[DFT (LDA)] Al₇GaTe₄Se₄ in R3m (remark: doubtful: it includes the strain energy of another functional's geometry): formation energy referenced to the R3m phases of Al₂TeSe and Ga₂TeSe = 3.714 meV atom⁻¹
[HSEsol] AlGaTeSe in Pm (remark: doubtful: it includes the strain energy of another functional's geometry): formation energy referenced to the R3m phases of Al₂TeSe and Ga₂TeSe = -13.87 meV atom⁻¹